First-principles data

W0.75Mo0.25Se2/WSSe heterobilayer / HSE06 with r2SCAN's spin-orbit shift / computed Eg(bottom layer) 1.904 eV / computed Eg(top layer) 1.741 eV
CdPSe3/GeSe heterobilayer / HSE06 with r2SCAN's spin-orbit shift / computed Eg(bottom layer) 1.819 eV / computed Eg(top layer) 2.368 eV
ZrSeS/PdSe2 heterobilayer / HSE06 with r2SCAN's spin-orbit shift / computed Eg(bottom layer) 2.252 eV / computed Eg(top layer) 1.376 eV
PtTe2 on Mo0.5W0.5Se2 / HSE06 with r2SCAN's spin-orbit shift / computed Eg(bottom layer) 1.759 eV / computed Eg(top layer) 0.646 eV